DFT results

r²SCAN+rVV10 gives MnGeS3 in I-42d a magnetic moment per atom of 0.00 Bohr magnetons per atom.
DFT (r2SCAN) gives Sc16RhGa6Al9 in Fm-3m, no. 225 a mass per unit volume of 4.10 g/cm^3, a formation energy with respect to competing phases of 72 meV per atom, a cohesive energy of 4.28 eV atom⁻¹ and a total density of states (TDOS) at EF of 0.35 per eV per atom.
Experimentally, BP (cubic, F-43m) has a formation enthalpy of -29 kcal/mol, or -0.629 eV/atom (295 K, from violet phosphorus). DFT (r2SCAN) gives wurtzite boron phosphide a ΔHf of -0.47 eV atom⁻¹.
r²SCAN+rVV10 gives Rb2PdCr2Te4 in Pm, no. 6 a V/N of 28.9 A^3/atom.
a learned potential gives Cr3Ir4MoO20 in P1, no. 1 (pair: Cr Mo) an energy cost of the most favorable two-atom site exchange from a machine learning interatomic potential, in cells relaxed by that potential and not by DFT of -0.07 eV and an E(lowest other ordering) − E(crystal) from an ML potential (ML-relaxed cells without DFT relaxation, smallest cells only unless clearly negative in another) of -1 meV per atom.
r²SCAN+rVV10 gives CuTi2SbO6 in P1, no. 1 a ΔHf of -2.44 eV atom⁻¹.
r²SCAN+U predicts that MnIn2GaO6 in P-6m2, no. 187 has a calculated Eg of 0.79 eV.
DFT (r2SCAN) gives Pd3Si in P42/n, no. 86 a B0 of 186 GPa.
r²SCAN+U+rVV10 predicts that Bi2NiO5 in P21/c has a V/N of 13.9 A^3/atom.
DFT (r2SCAN) predicts that TlAuSe in Cmcm has a mass per unit volume of 8.97 g/cm^3, a formation energy with respect to competing phases of 30 meV per atom and a cohesive energy of 2.97 eV atom⁻¹.
hybrid DFT (HSE06) gives K2O (dipotassium oxide) in P-62m, no. 189 a calculated minimum direct band gap of 3.42 eV.
r²SCAN+U gives Fe11Ti4O20 in C2/c a max. atomic moment of 3.96 Bohr magnetons.